First-principles data

## Mg2Cd4Se3S2Te (Cm)
HSE06 results
enthalpy of mixing ΔH_mix from the Cm end members Mg2Cd4Se5Te and Mg2Cd4S5Te: -0.935 meV per atom